Calculated properties

compound & symmetry & case & method & remark & result \\
\hline
HgTe & F-43m & -4.5% biaxial strain in the (001) plane, other dimensions held & LDA & - & energy relative to the unstrained cell 48.67 meV/atom; mean in-plane stress, positive in tension -5.663 GPa \\
aluminum nitride (AlN) & - & -0.5% uniaxial strain along [0001] & PBEsol+D3(BJ) & - & energy relative to the unstrained cell 0.307 meV/atom; uniaxial stress, positive in tension -1.492 GPa \\
post-perovskite magnesium metagermanate & No. 63 & +1% biaxial strain in the (100) plane, other dimensions held & r²SCAN & - & energy relative to the unstrained cell 2.680 meV/atom; mean in-plane stress, positive in tension 4.598 GPa \\
SrCaO$_2$ & No. 166 & -3% biaxial strain in the (11-20) plane & AM05 & - & energy relative to the unstrained cell 19.29 meV/atom; mean in-plane stress, positive in tension -6.964 GPa \\
LaCuSnS$_3$ & No. 11 & +1% biaxial strain in the (001) plane & PBEsol & - & energy relative to the unstrained cell 0.815 meV/atom; mean in-plane stress, positive in tension 0.563 GPa \\
antifluorite dimagnesium carbide & - & +3% biaxial strain in the (001) plane & SevenNet-0+D3(BJ) (machine-learned potential) & - & energy relative to the unstrained cell 22.07 meV/atom; mean in-plane stress, positive in tension 8.715 GPa \\
body-centered tetragonal indium & - & -1% uniaxial strain along [001] & BLYP & doubtful & energy relative to the unstrained cell 0.079 meV/atom; uniaxial stress, positive in tension -0.038 GPa \\
CaBi & No. 194 & -0.8% biaxial strain in the (0001) plane & PBEsol & doubtful & energy relative to the unstrained cell 1.121 meV/atom \\
L21 TiCu$_2$Al & - & +1% biaxial strain in the (110) plane & PET-OMAD-S (machine-learned potential) & - & energy relative to the unstrained cell 2.011 meV/atom; mean in-plane stress, positive in tension 2.395 GPa \\
Ba$_3$Sb$_2$O$_8$ & No. 166 & +1.2% biaxial strain in the (0001) plane & PBEsol+D3 & - & energy relative to the unstrained cell 1.737 meV/atom; mean in-plane stress, positive in tension 1.311 GPa \\
SbAsN$_6$ & No. 146 & +1.5% uniaxial strain along [11-20], other dimensions held & r²SCAN & - & energy relative to the unstrained cell 1.070 meV/atom; uniaxial stress, positive in tension 1.970 GPa \\
Ga$_2$AlN$_3$ & No. 44 & +1% biaxial strain in the (001) plane & PBEsol & - & energy relative to the unstrained cell 1.723 meV/atom; mean in-plane stress, positive in tension 2.524 GPa \\